Computed values

## BaGdPd2P2 (P63/mmc), U: 5, valence: 3
r2SCAN+U, with Gd³⁺ and U = 5 eV results
uppermost filled 4f level position calculated with r2SCAN + Hubbard U: -8.0 eV
r2SCAN+U energy of the lowest unoccupied 4f state: 3.8 eV